First-principles data

Calculations on GaAuMg2Se4 [I-42m, no. 121] with HSE06 yield a calculated energy band gap of 1.9 eV.

With r2SCAN+rVV10, we obtain for Ba2Ca3Bi4 [P21/c] a shear modulus G of 22.1 GPa, a Young's modulus (Y) of 54.1 GPa, a Poisson coefficient of 0.23, a volumetric mass density of 6.38 g/cm^3, a bulk modulus B of 33.0 GPa and a universal anisotropy factor AU of 0.19.

With r2SCAN+rVV10, we obtain for CsCdInTe3 [C2/c] a first-neighbor distance r(In–Te) of 2.78 angstrom, a first-neighbor distance r(Cd–Te) of 2.81 angstrom and a first-neighbor distance r(Cs–Te) of 3.82 angstrom.

Calculations on Au7SrBa12 [R-3, no. 148] with r2SCAN yield an average volume of barium atoms by Bader partitioning of 48.7 Å³, an average volume of strontium atoms by Bader partitioning of 22.0 Å³ and an average volume of gold atoms by Bader partitioning of 49.5 Å³.